First-principles data

Calculations on a surface Zr atom (bonded to 6 O; 1.9 Å below the adsorbate-free surface's top heavy atom) beside reacted Ta(NMe2)5 (turned into C10H31N5Ta (with H from the slab, on O)) on hydroxylated monoclinic ZrO$_{2}$($\bar{1}$11) surface (4.5 bridging OH/nm²) (adsorbate coverage of 0.75 per nm²) with r2SCAN ΔSCF on r2SCAN+rVV10 geometries (remark: its lab check passed, but had no case like this; its calibration, in a metal, may not carry over; other products may be lower; less sure for a transition metal in a compound) yield a core-level Zr 3d5/2 binding energy (from the vacuum level of the adsorbate-free surface, calibrated to one measured line) of 186.11 eV.